First-principles data

According to r2SCAN+D3(BJ), a free-standing 2D crystal of ordered ReS0.5SeTe0.5 in P-1 (2 layers) has a harmonic mean of the directional hole effective masses of 1.039 m_e.

At the hybrid DFT (HSE06) level, ordered Mg0.25Cd0.75Se in P-43m shows a harmonic mean of the directional hole effective masses of 0.336 m_e and an energy relative to the composition-weighted average of CdSe and MgSe in their F-43m forms of 1.531 meV/atom.

At the DFT (r2SCAN) level, CsKLiSb in P21/m shows a harmonic mean of the directional hole effective masses of 3.571 m_e and an energy relative to the composition-weighted average of K2LiSb and Cs2LiSb in their Cmcm forms of -2.907 meV/atom.

At the DFT (PBEsol) level, Sr4Cu4SOSe2F4 in I4mm (remark: doubtful) shows a harmonic mean of the directional hole effective masses of 0.787 m_e.

According to r2SCAN+rVV10, a sheet of Sn2InSbTe5 in Cmc21 (1 layer) has a harmonic mean of the directional hole effective masses of 0.575 m_e.

According to HSE12s, Mg2SnGe2O8 in C2/m has a harmonic mean of the directional hole effective masses of 2.748 m_e.

According to r2SCAN+D3(BJ), ScSbSe2S in Pm has a harmonic mean of the directional hole effective masses of 0.591 m_e and an energy relative to the composition-weighted average of ScSbSe3 and ScSbS3 in their P21/m forms of 5.750 meV/atom.

According to DFT (r2SCAN), Cs2NiBr5 in I4mm has a harmonic mean of the directional hole effective masses of 1.360 m_e and a largest local magnetic moment (spin contribution) of 0.907 Bohr magnetons.

At the DFT-LDA level, a free-standing 2D crystal of YZnPS in R-3m (1 layer) shows a harmonic mean of the directional hole effective masses of 0.200 m_e.

At the DFT (PBEsol) level, K2PtI2Br2 in Cmmm (remark: doubtful) shows a harmonic mean of the directional hole effective masses of 1.683 m_e.

At the BEEF-vdW level, SrAu2SnS4 in I222 shows a harmonic mean of the directional hole effective masses of 0.872 m_e.

According to DFT (PBEsol), anti-Ruddlesden–Popper Ca4As2O has a harmonic mean of the directional hole effective masses of 0.430 m_e.

At the DFT (r2SCAN) level, Ba4Sr2N3H3 in C2/m (remark: doubtful) shows a harmonic mean of the directional hole effective masses of 1.325 m_e.

At the hybrid DFT (HSE06) level, CaZnSiGeN4 in I-4 shows a harmonic mean of the directional hole effective masses of 1.537 m_e and an energy relative to the composition-weighted average of CaZnSi2N4 and CaZnGe2N4 in their I-4 forms of 14.60 meV/atom.

According to r2SCAN+D3(BJ), CaS2C2O6F6 in R-3 (remark: doubtful) has a harmonic mean of the directional hole effective masses of 6.429 m_e.

According to EV93, SeO3 in R-3c has a harmonic mean of the directional hole effective masses of 2.482 m_e.